First-principles data

Calculations on Sr2MgPt4As3 [P-4m2] with r2SCAN yield a ρ of 9.98 g cm⁻³.